Computed values

[HSE06-D3(BJ)//r2SCAN+rVV10] amorphous SiO2 with 4.1 OH per nm², reaction O-H* + SiMe3(NHSiMe3) → O-SiMe2(NHSiMe3)* + CH4 (first ligand exchange), 1.45 nm² cell (remark: not checked against measurements; one patch of a glass that a learned potential made): adsorption energy prior to reaction (negative values indicate binding) = -1.31 eV, ΔE_rxn (separated reactants → separated products) = -1.91 eV, reaction energy ΔE at the best site sampled, with reactants and products at infinite separation = -2.29 eV, ΔE_rxn from separated reactants to products still adsorbed on the surface = -2.18 eV, volatile by-product desorption energy = 0.27 eV
[HSE06-D3(BJ)//r2SCAN+rVV10] Si(100)-(2×1):H with one H per dimer atom, etch step (*Si)2(*SiH)CF + HF(g) → (*Si)(*SiH)CHF + *SiF (HF breaking the C-Si back bond; C in place of the reacting Si atom), 1.18 nm² slab model (remark: not checked against measurements): pre-reaction adsorption energy (negative = favorable) = -0.33 eV, ΔE (separated reactants → product) = -0.80 eV